DFT results

With DFT (r2SCAN), we obtain for Mg3Pt4Si2 (space group C2/m) a R at λ = 450 nm of 56 %, a R at λ = 550 nm of 64 %, a R at λ = 633 nm of 66 % and a R at λ = 650 nm of 66 %.
With DFT (r2SCAN), we obtain for CaGaSn2 (space group I4/mmm) a R at λ = 450 nm of 74 %, a R at λ = 550 nm of 79 %, a R at λ = 633 nm of 73 % and a R at λ = 650 nm of 72 %.
With r²SCAN+rVV10, we obtain for monoclinic Sr-Pd-Bi compound SrPd2Bi2 (space group C2/m) a R at λ = 450 nm of 40 %, a R at λ = 550 nm of 51 %, a R at λ = 633 nm of 51 % and a R at λ = 650 nm of 51 %.
With DFT (r2SCAN), we obtain for ZrNb2Ru (space group Immm) a R at λ = 450 nm of 59 %, a R at λ = 550 nm of 61 %, a R at λ = 633 nm of 62 % and a R at λ = 650 nm of 63 %.